Simulation summary

Task: estimate the r2SCAN+rVV10 result for Al incorporated on the Zn sublattice (site 1 of 2) in tarbuttite (HO5PZn2) (1-in-8 replacement) (remark: doubtful: it includes the strain energy of another functional's geometry).
Answer: substitution energy -0.73 eV

Q: What does vdW-DF-C09 give for As incorporated on the Ge sublattice (site 4 of 4) in trigonal Ge2Si3Sn (P3m1) (1-in-12 replacement) (remark: doubtful: it includes the strain energy of another functional's geometry)?
A: The substitution energy is 0.57 eV.

Q: What does r2SCAN+rVV10 give for In incorporated on the Hg sublattice (next to 3 S and 1 Te) in trigonal Hg3S2Te (P3m1) (1-in-12 replacement)?
A: The substitution energy is -0.72 eV.

Q: What does SevenNet-0 (machine-learned potential) give for Cl incorporated on the O sublattice (next to 1 Zr) in tetragonal lead zirconium titanium oxide Pb2ZrTiO6 (P4mm) (1-in-18 replacement)?
A: The substitution energy is 1.97 eV.

Task: estimate the SevenNet-0 (machine-learned potential) result for In substituting for Cd in SrCdPI (Pmm2) (1 in 8).
Answer: substitution energy 0.08 eV

Task: estimate the PBE result for Sb substituting for Si (site 2 of 5) in SiC (P3m1) (1 in 20) (remark: doubtful: it includes the strain energy of another functional's geometry).
Answer: substitution energy 4.68 eV

Task: estimate the r²SCAN result for Ga incorporated on the Si sublattice in Cr3Si-type Mo3Si (1-in-8 replacement).
Answer: substitution energy 0.46 eV

Task: estimate the r²SCAN result for W substituting for Nb in TaNbCN (Pmm2) (1 in 8) (remark: doubtful: it includes the strain energy of another functional's geometry).
Answer: substitution energy 0.78 eV